1. a-InGaZnO₄ cooled at a rate of 3 × 10¹² K/s, O atom (neighbours Ga at 1.80 Å (which has 4 O), Zn at 1.91 Å (4 O), In at 2.21 Å (5 O); 3.5 Å from the defect) at an O vacancy holding one H (charge -1; as H on metal; the missing O was bonded to 2 In and 1 Ga; nearest metals Ga at 1.5 Å, In at 1.8 Å, In at 2.3 Å, Zn at 3.1 Å and Zn at 3.2 Å): LAK ΔSCF on r²SCAN geometries (remark: not checked against measurements; a learned potential made the glass; it may ionize in a larger cell; metals trap two of the electrons, and in HSE06 such forms are almost never as stable as charge +1; without the cell's charged background, about 0.2 eV higher per unit of positive charge) core-level O 1s binding-energy shift (relative to its element's mean in the defect-free film) -0.31 eV
2. amorphous-phase Ga₂O₃, O atom (neighbours Ga at 1.84 Å (which has 5 O), Ga at 1.86 Å (4 O), Ga at 1.88 Å (5 O); 2.57 Å from the defect) at interstitial H (charge -1; as H on metal; nearest metals Ga at 1.6 Å, Ga at 2.8 Å, Ga at 2.9 Å, Ga at 3.0 Å and Ga at 3.2 Å): r²SCAN ΔSCF (remark: not checked against measurements; a learned potential made the glass; usually not the lowest form at this charge; without the cell's charged background, about 0.2 eV higher per unit of positive charge) core-level O 1s binding-energy shift (relative to its element's mean in the defect-free film) -0.33 eV
3. clean (110) surface of tungsten, O atom (bonded to H and C, and to W of the surface; donating an H bond to O) of intact adsorbed hexafluoroacetylacetone (enol), surface coverage 0.88 nm⁻²: r²SCAN ΔSCF on r²SCAN+rVV10 geometries (remark: not checked against measurements) core-level O 1s binding-energy shift (relative to O bonded to H and C in gaseous Hhfac, after adding the adsorbate-free surface's work function) -2.71 eV, initial-state part of the O 1s shift (relative to O bonded to H and C in gaseous Hhfac, after adding the adsorbate-free surface's work function) 0.14 eV, final-state (screening) part of the O 1s shift (relative to O bonded to H and C in gaseous Hhfac, after adding the adsorbate-free surface's work function) -2.85 eV
4. all-amorphous Al₂O₃-on-InGaZn₄O₇ stack, O atom (bonded to 2 Al at 1.84 to 1.94 Å and 2 Zn at 2.04 to 2.09 Å; 3.1 Å from the defect's centre; 0.1 Å into the amorphous Al2O3 from the interface) at C on O's site with added H (charge 0; spin moment 1 μB; 1.4 Å into the amorphous InGaZn4O7 from the interface) in a stack: HSE06 ΔSCF (remark: atoms' shifts narrowly missed their lab check; one small model of the interface; the mean of any spin-split line; includes a wider rearrangement of the stack; a lower structure may be missing) core-level O 1s binding-energy shift (relative to the same atom without the defect) -0.06 eV
5. ZrO₂(1̄11) (monoclinic, hydroxylated, bridging OH at 4.5 nm⁻²), O atom (in C6H18N3O3Zr; bonded to 2 O) of the adsorbed product of the step O-Zr(NMe2)3* + O3 → O-Zr(NMe2)2(NMeCH2-OOOH)* (earlier: Zr(NMe2)4 binds at O-H and loses NMe2 as HNMe2), surface coverage 0.75 nm⁻²: r²SCAN ΔSCF on r²SCAN+rVV10 geometries (remark: not checked against measurements; the product may have lower forms; less sure, as electrons probably drifted into a level that the hole pulls down) core-level O 1s binding-energy shift (relative to O bonded to 2 O in gaseous O3) -7.67 eV, final-state (screening) part of the O 1s shift (relative to O bonded to 2 O in gaseous O3) -3.14 eV
6. SiO₂/Si(110) (model 2), O atom (bonded to 1 Si at 1.53 Å; 0.0 Å from the defect's centre; 3.6 Å into the amorphous SiO2 from the interface) at an O dangling bond (backed by one Si) (charge -1; 3.6 Å into the amorphous SiO2 from the interface) in a stack: HSE06 ΔSCF (remark: atoms' shifts narrowly missed their lab check; one small model of the interface) core-level O 1s binding-energy shift (relative to the same atom without the defect) -5.15 eV
7. hydroxylated α-Al2O3(0001), with 15.3 bridging OH per nm², O atom (bonded to C and Al; accepting 2 H bonds from O) of intact adsorbed AlMe2(OiPr), coverage 0.73 per nm²: HSE06 ΔSCF on r²SCAN+rVV10 geometries (remark: not checked against measurements) core-level O 1s binding-energy shift (relative to O bonded to C and Al in gaseous AlMe2(OiPr)) -1.57 eV
8. GeO2 on Ge(001) (model 2), O atom (bonded to 1 H at 0.97 Å and 1 Ge at 1.73 Å with an angle of 110°; 4.0 Å into the amorphous GeO2 from the interface) in a stack: HSE06 ΔSCF (remark: atoms' shifts narrowly missed their lab check; one small model of the interface) core-level O 1s binding-energy shift (relative to the mean line inside the amorphous GeO2) -0.04 eV
9. amorphous In-Ga-Zn-O (In:Ga:Zn = 1:1:2), O atom (neighbours Zn at 1.95 Å (which has 5 O), Zn at 1.96 Å (4 O), Zn at 2.07 Å (4 O), In at 2.20 Å (4 O); 3.38 Å from the defect) at an O vacancy (charge 0; the missing O was bonded to 2 In and 2 Zn; nearest metals Zn at 1.7 Å, In at 1.7 Å, In at 2.3 Å, Zn at 3.0 Å and Ga at 3.5 Å): HSE06 ΔSCF on r²SCAN geometries (remark: not checked against measurements; a learned potential made the glass; the structure isn't a minimum in HSE06) core-level O 1s binding-energy shift (relative to its element's mean in the defect-free film) -0.11 eV
10. amorphous HfO₂ surface at a coverage of 6.7 OH per nm², O atom (bonded to C and Si, and to Hf of the surface; one of 2 alike) of intact adsorbed Si(OEt)4, surface coverage 0.84 nm⁻²: PBEsol ΔSCF on r²SCAN+rVV10 geometries (remark: not checked against measurements; one small patch, and a learned potential made the glass; a bond of the surface opens) core-level O 1s binding-energy shift (relative to O bonded to C and Si in gaseous Si(OEt)4) -0.38 eV
11. clean (110) surface of molybdenum, O atom (bonded to H and C, and to Mo of the surface) of intact adsorbed CF3COOH, surface coverage 0.89 nm⁻²: PBEsol ΔSCF on r²SCAN+rVV10 geometries (remark: not checked against measurements) core-level O 1s binding-energy shift (relative to O bonded to H and C in gaseous CF3COOH, after adding the adsorbate-free surface's work function) -3.19 eV
12. amorphous indium-gallium oxide (2:1 In:Ga), O atom (of a hydroxyl; neighbours Ga at 1.91 Å (which has 4 O), Ga at 1.95 Å (5 O); H at 1.016 Å; 1.02 Å from the defect) at interstitial H (charge +1; as a hydroxyl; nearest metals Ga at 2.3 Å, Ga at 2.5 Å, In at 2.7 Å, In at 3.1 Å and In at 3.3 Å): LAK ΔSCF on r²SCAN geometries (remark: a learned potential made the glass; includes a lasting rearrangement of the glass; without the cell's charged background, about 0.2 eV higher per unit of positive charge) core-level O 1s binding-energy shift (relative to its element's mean in the defect-free film) 1.21 eV
13. diamond (carbon), nearest-neighbor O(C)–Sn(C) pair, charge 0, atom: O with 2 C at 1.40 Å and 1 Sn at 1.88 Å, part of the defect: HSE06 ΔSCF on r²SCAN geometries (remark: such values missed their lab check) core-level O 1s binding-energy shift (relative to interstitial O at charge 0) 0.99 eV
14. HZO (Pc, #7), nearest-neighbor Va(Zr)–Hᵢ pair, polar orthorhombic phase, Hf and Zr in alternate (001) planes, charge -1, atom: O with 1 O at 1.49 Å, 1 Zr at 2.14 Å and 2 Hf at 2.22 to 2.80 Å, 2.1 Å from the defect: PBEsol ΔSCF on r²SCAN geometries (remark: such values missed their lab check) core-level O 1s binding-energy shift (relative to the same site in the perfect crystal) 1.98 eV, core-level O 1s binding-energy shift (relative to the mean over O's sites in the perfect crystal) 1.76 eV
15. amorphous In-Ga-Zn-O (In:Ga:Zn = 4:2:3), random atom, no defects introduced: r²SCAN ΔSCF (remark: not checked against measurements; a learned potential made the glass) core-level O 1s binding-energy shift (relative to its element's mean in the defect-free film, mean over 48 sites) -0.06 eV, core-level O 1s binding-energy shift (relative to its element's mean in the defect-free film, lowest of 48 sites) -0.73 eV, core-level O 1s binding-energy shift (relative to its element's mean in the defect-free film, highest of 48 sites) 0.66 eV, scatter (1σ) of the core-level O 1s binding-energy shift (over 48 sites) 0.35 eV, core-level O 1s binding-energy shift (relative to its element's mean in the defect-free film, mean over the 4 sites where it's bonded to 2 In and 1 Ga) 0.01 eV, core-level O 1s binding-energy shift (relative to its element's mean in the defect-free film, mean over the 3 sites where it's bonded to 2 In, 1 Ga and 1 Zn) -0.24 eV
16. monoclinic HfO2(001) on amorphous SiO2, O atom (bonded to 1 Si at 1.64 Å and 2 Hf at 2.15 to 2.19 Å; 2.4 Å from the defect's centre; 0.2 Å into the amorphous SiO2 from the interface) at an O vacancy (charge -1; spin moment 1 μB; 0.5 Å into the monoclinic HfO2 from the interface) in a stack: HSE06 ΔSCF (remark: atoms' shifts narrowly missed their lab check; one small model of the interface; the mean of any spin-split line; includes this model's interface dipole) core-level O 1s binding-energy shift (relative to the mean line inside the monoclinic HfO2 without the defect) 0.41 eV
17. α-cristobalite SiO2(101) with 4.9 single silanols per nm², O atom (in C3H7Cl3MoO; bonded to C and Mo) of the adsorbed product of the step O-MoCl4* + iPrOH → O-MoCl3(OiPr)* + HCl (earlier: MoCl5 binds at O-H and loses Cl as HCl), coverage 0.61 per nm²: HSE06 ΔSCF on r²SCAN+rVV10 geometries (remark: not checked against measurements; the product may have lower forms) core-level O 1s binding-energy shift (relative to O bonded to H and C in gaseous iPrOH) -0.65 eV
18. amorphous In-Ga-Zn oxide (In:Ga:Zn = 1:2:1), O atom (neighbours Ga at 1.84 Å (which has 4 O), Ga at 1.89 Å (4 O), In at 2.17 Å (5 O); 2.66 Å from the defect) at an O vacancy (charge 0; the missing O was bonded to 3 Ga; nearest metals Ga at 1.6 Å, Ga at 1.6 Å, Ga at 2.4 Å, Ga at 3.2 Å and Zn at 3.4 Å): LAK ΔSCF on r²SCAN geometries (remark: not checked against measurements; a learned potential made the glass) core-level O 1s binding-energy shift (relative to its element's mean in the defect-free film) 0.66 eV
19. Al₂O₃/GaN(0001) interface, O atom (bonded to 3 Al at 1.79 to 2.17 Å; 5.1 Å from the defect's centre; 4.7 Å into the amorphous Al2O3 from the interface at the N face (000-1) of GaN) at an O vacancy (charge 0; 4.8 Å into the amorphous Al2O3 from the interface at the Ga face (0001) of GaN) in a stack: PBEsol ΔSCF on HSE06 geometries (remark: atoms' shifts narrowly missed their lab check; one small model of the interface; the glass has partly ordered) core-level O 1s binding-energy shift (relative to the same atom without the defect) -0.03 eV, initial-state part of the O 1s shift (relative to the same atom without the defect) -0.02 eV, final-state (screening) part of the O 1s shift (relative to the same atom without the defect) -0.01 eV
20. amorphous gallium-zinc oxide (5:1 Ga:Zn), O atom (neighbours Ga at 1.84 Å (which has 5 O), Ga at 1.85 Å (4 O), Ga at 1.94 Å (5 O), Ga at 2.30 Å (5 O)), melt-quench model no. 2, without defects: HSE06 ΔSCF on r²SCAN geometries (remark: not checked against measurements; a learned potential made the glass) core-level O 1s binding-energy shift (relative to its element's mean in the defect-free film) -0.04 eV
21. amorphous-phase In₂O₃, O atom (neighbours In at 2.07 Å (which has 4 O), In at 2.11 Å (5 O), In at 2.17 Å (6 O); 2.59 Å from the defect) at an O vacancy holding one H (charge +1; as H on metal; the missing O was bonded to 3 In; nearest metals In at 1.9 Å, In at 2.3 Å, In at 2.4 Å, In at 3.4 Å and In at 4.0 Å): r²SCAN ΔSCF (remark: not checked against measurements; a learned potential made the glass; without the cell's charged background, about 0.2 eV higher per unit of positive charge) core-level O 1s binding-energy shift (relative to its element's mean in the defect-free film) -0.04 eV
22. amorphous indium-gallium oxide (1:1 In:Ga), O atom (neighbours In at 2.11 Å (which has 4 O), In at 2.11 Å (6 O), In at 2.12 Å (6 O); 2.83 Å from the defect) at an O vacancy holding one H (charge -1; as H on metal; the missing O was bonded to 2 In and 1 Ga; nearest metals In at 1.8 Å, In at 2.1 Å, Ga at 2.1 Å, In at 3.7 Å and Ga at 3.7 Å): HSE06 ΔSCF on r²SCAN geometries (remark: not checked against measurements; a learned potential made the glass; metals trap two of the electrons, and in HSE06 such forms are almost never as stable as charge +1; without the cell's charged background, about 0.2 eV higher per unit of positive charge) core-level O 1s binding-energy shift (relative to its element's mean in the defect-free film) -0.97 eV
23. amorphous HfO2 between TiN(001) electrodes with 5.2 more O per nm², added O atom (bonded to 5 Ti at 2.08 to 2.20 Å; 2.3 Å into the electrode from the electrode's outer plane) at interstitial O (2.3 Å into the electrode from the electrode's outer plane) in a stack: PBEsol ΔSCF on r²SCAN geometries (remark: atoms' shifts narrowly missed their lab check; one small model of the interface; the stack has a lower, rebuilt form; includes a wider rearrangement of the stack; the shift's zero is unsure by a few tenths of an eV; includes this model's interface dipole) core-level O 1s binding-energy shift (relative to the mean line 3 to 5.5 Å from the metal in the amorphous HfO2 without the defect) 0.78 eV, initial-state part of the O 1s shift (relative to the mean line 3 to 5.5 Å from the metal in the amorphous HfO2 without the defect) 1.69 eV, final-state (screening) part of the O 1s shift (relative to the mean line 3 to 5.5 Å from the metal in the amorphous HfO2 without the defect) -0.91 eV
24. (111) facet of MgO, hydroxylated to 13.1 bridging OH per nm², O atom (in C2F3O2; bonded to C, and to 3 Mg of the surface) of the adsorbed product of the step OH* + CF3COOH → O2CCF3* + H2O, surface coverage 1.09 nm⁻²: HSE06 ΔSCF on r²SCAN+rVV10 geometries (remark: not checked against measurements; the product may have lower forms) core-level O 1s binding-energy shift (relative to O bonded to C in gaseous CF3COOH) -3.91 eV